Computed values

NaMgBi (P4/nmm, tetragonal) | r2SCAN | calculated band gap 0.74 eV